Calculated properties

Compound & Space group & Case & Theory & Remark & Result \\
\hline
orthorhombic Ni$_3$Fe$_2$Mn & Amm2, no. 38 & (010) surface, 5.2 Å thick film & MEAM (force field) & - & surface energy 2.06 J/m2 \\
Cd3Hg2S2Te3 & R3m & - & DFT (PBEsol) & without LO-TO splitting & highest Γ-point phonon frequency 278 cm^-1 \\